DFT results

Compound  Theory  Result
P21/c XeF4(10-2) on Pnma LaScO3(001), fit 2  r2SCAN+rVV10  work of separation per unit area 2.04 J/m2; minimum interfacial distance 1.95 Å; interfacial dipole 2.23 eV
Cs(110)/bcc W(110)  r2SCAN+rVV10  work of separation per unit area 0.959 J/m2; minimum interfacial distance 3.41 Å; Φ(film) − Φ(substrate) -2.89 eV